Computed values

HSE06 on r2SCAN geometries predicts that an O atom (bonded to 1 In, 1 Ga and 1 Zn; 3.64 Å from the defect) at an O vacancy (charge 0; the missing O was bonded to 3 In; nearest metals In at 1.8 Å, In at 2.3 Å, In at 2.3 Å, Ga at 3.6 Å and Zn at 3.6 Å) in reduced-density amorphous InGaZnO₄ (ρ = 5.53 g cm⁻³) (remark: such values missed their lab check; a learned potential made the glass) has a ¹⁷O C_Q of -4.49 MHz.